First-principles data

Task: estimate the DFT (PBEsol) result for As3In8Sb5 in C222 (ε_[100] = -2.4%, uniaxial) (remark: doubtful).
Answer: E_strain 3.047 meV per atom

Task: estimate the EAM (force field) result for purple plague (Al2Au) ((111) biaxial strain, ε = +2%).
Answer: E_strain -16.74 meV per atom and average in-plane stress (σ_xx + σ_yy)/2 (tensile > 0) -4.196 GPa

Q: What does EAM (force field) give for Ag2Au2Ti7Zr in I4mm ((001) biaxial strain, ε = +2.25%) (remark: doubtful: it relaxed to a cell whose proportions differ from the given one's by over 8%)?
A: The E_strain is 3.160 meV per atom and the average in-plane stress (σ_xx + σ_yy)/2 (tensile > 0) is 1.096 GPa.

Q: What does PET-OMAD-S (machine-learned potential) give for AgSbSn in P3m1 ((0001) biaxial strain, ε = -0.5%)?
A: The E_strain is 0.051 meV per atom and the average in-plane stress (σ_xx + σ_yy)/2 (tensile > 0) is -0.069 GPa.

Task: estimate the MACE-MPA-0+D3(BJ) (machine-learned potential) result for Cu2Se3Si in Cc (+2.25% (010) biaxial strain, out-of-plane dimension fixed).
Answer: E_strain 9.537 meV per atom and average in-plane stress (σ_xx + σ_yy)/2 (tensile > 0) 3.167 GPa

Task: estimate the PET-OMat-S (machine-learned potential) result for CrIrTiZn in F-43m (ε_[001] = -3%, uniaxial).
Answer: E_strain 6.252 meV per atom and uniaxial stress (tension positive) -4.824 GPa

Task: estimate the MACE-MPA-0 (machine-learned potential) result for O2Sr in I4/mmm (uniaxially strained by +2% along [100], zero transverse strain).
Answer: E_strain 2.885 meV per atom and uniaxial stress (tension positive) 3.140 GPa

Task: estimate the PET-OMat-S (machine-learned potential) result for La5P4Sb in C2/m ((001) biaxial strain, ε = +0.5%).
Answer: E_strain 0.561 meV per atom and average in-plane stress (σ_xx + σ_yy)/2 (tensile > 0) 0.618 GPa

Task: estimate the DFT (PBEsol) result for Co7Mn in Fm-3m ((001) biaxial strain, ε = +1%) (remark: doubtful).
Answer: E_strain 1.868 meV per atom

Q: What does HSE06 hybrid DFT give for CoMnNi2Pd2 in P2/m (ε_[010] = +1.5%, uniaxial) (remark: doubtful)?
A: The E_strain is 1.430 meV per atom and the uniaxial stress (tension positive) is 2.062 GPa.

Task: estimate the TPSS result for L12 Pt3Ti in Pm-3m (uniaxially strained by +1% along [001], zero transverse strain).
Answer: E_strain 1.314 meV per atom and uniaxial stress (tension positive) 3.542 GPa

Q: What does PET-OMat-S (machine-learned potential) give for L12 PdCu3 in Pm-3m (-3% uniaxial strain along [111])?
A: The E_strain is 7.822 meV per atom and the uniaxial stress (tension positive) is -6.520 GPa.